First-principles data

crystal & system & functional & remark & result \\
\hline
aqueous equilibrium [InF2(H2O)4]⁺ + F⁻ ⇌ [InF3(H2O)4] & - & ωB97M-V/C-PCM//B3LYP-D4 with no outer waters & the same calculation in ωB97M-V/SMD missed its lab check; a structure keeps a stray imaginary mode & log10 K_assoc at T = 25 °C 17.2 \\
the aqueous equilibrium [Bi(H2O)8]³⁺ + C6H4O2²⁻ ⇌ [Bi(C6H4O2)(H2O)3]⁺ + 5 H2O & ligand, in any protonation state: catecholate & PBE0-D3(BJ)/SMD//B3LYP-D4 with no outer waters & the same calculation in ωB97M-V/SMD missed its lab check; the method's mean absolute error on like measurements is 8.8 log units & log10 K_assoc at T = 25 °C 43.2 \\
complexation reaction [AlF3(H2O)3] + F⁻ ⇌ [AlF4(H2O)2]⁻ + H2O in aqueous solution & - & LC-ωPBE-D3(BJ)/SMD//B3LYP-D4 with no outer waters & the same calculation in ωB97M-V/SMD missed its lab check; the method's mean absolute error on like measurements is 8.8 log units & log10 K_assoc at T = 25 °C 14.9 \\
[Fe(H2O)6]³⁺(aq) + NO3⁻(aq) ⇌ [Fe(NO3)(H2O)5]²⁺(aq) + H2O & ligand, in any protonation state: nitrate & LC-ωPBE-D3(BJ)/SMD//B3LYP-D4 with no outer waters & the same calculation in ωB97M-V/SMD missed its lab check; the method's mean absolute error on like measurements is 8.8 log units & log10 K_assoc at T = 25 °C 3.7 \\
complexation equilibrium [IrCl(H2O)5]²⁺ + Cl⁻ ⇌ [IrCl2(H2O)4]⁺ + H2O in water & - & ωB97M-V/SMD//B3LYP-D4 with 12 explicit outer waters plus a DLPNO-CCSD(T) correction found without them & the same calculation in ωB97M-V/SMD missed its lab check; the method's mean absolute error on like measurements is 2.3 log units & log10 K_assoc at T = 25 °C 2.1 \\
reaction of [Sn(H2O)5]²⁺ with C2O4²⁻ in water to give [Sn(C2O4)(H2O)2] and 3 H2O & ligand, in any protonation state: oxalate & ωB97M-V/C-PCM//B3LYP-D4 with no outer waters & the same calculation in ωB97M-V/SMD missed its lab check & log10 K_assoc at T = 25 °C 29.7 \\
the aqueous equilibrium [Cu(NH3)4(H2O)2]²⁺ + NH3 ⇌ [Cu(NH3)5]²⁺ + 2 H2O & - & r2SCAN-D4/SMD//B3LYP-D4 with no outer waters & the same calculation in ωB97M-V/SMD missed its lab check; the method's mean absolute error on like measurements is 8.8 log units & log10 K_assoc at T = 25 °C 2.7 \\
solution equilibrium Cl^- + [ZrCl(H2O)7]^3+ <=> [ZrCl2(H2O)6]^2+ + H2O with water as the solvent & - & ωB97M-V/C-PCM//B3LYP-D4 with no outer waters & the same calculation in ωB97M-V/SMD missed its lab check & log10 K_assoc at T = 25 °C 11.8 \\
[Fe(H2O)6]³⁺(aq) + CN⁻(aq) ⇌ [Fe(CN)(H2O)5]²⁺(aq) + H2O & ligand, in any protonation state: cyanide & r2SCAN-D4/SMD//B3LYP-D4 with no outer waters & the same calculation in ωB97M-V/SMD missed its lab check; the method's mean absolute error on like measurements is 8.8 log units & log10 K_assoc at T = 25 °C 13.6 \\
C2H4N4 binding to [Ru(H2O)6]³⁺ in water (giving [Ru(C2H4N4)(H2O)5]³⁺ + H2O) & ligand, in any protonation state: 3-amino-1,2,4-triazole & ωB97M-V/SMD//B3LYP-D4 with 12 explicit outer waters & this method missed its lab check; the method's mean absolute error on like measurements is 1.8 log units & log10 K_assoc at T = 25 °C 9.5; standard Gibbs energy of reaction (ΔrG°) at 25 °C -54.4 kJ/mol \\
the aqueous equilibrium [Fe(H2O)6]³⁺ + C3H4N2 ⇌ [Fe(C3H4N2)(H2O)5]³⁺ + H2O & ligand, in any protonation state: imidazole & r2SCAN-D4/SMD//B3LYP-D4 with 12 explicit outer waters & the same calculation in ωB97M-V/SMD missed its lab check; the method's mean absolute error on like measurements is 1.9 log units & log10 K_assoc at T = 25 °C 3.0 \\
the aqueous equilibrium [Cd(H2O)7]²⁺ + C2H4NO2⁻ ⇌ [Cd(C2H4NO2)(H2O)4]⁺ + 3 H2O & ligand, in any protonation state: glycinate & DLPNO-CCSD(T)/CBS//B3LYP-D4 plus ωB97M-V/SMD solvation with no outer waters & the same calculation in ωB97M-V/SMD missed its lab check; the method's mean absolute error on like measurements is 9.5 log units & log10 K_assoc at T = 25 °C 14.6 \\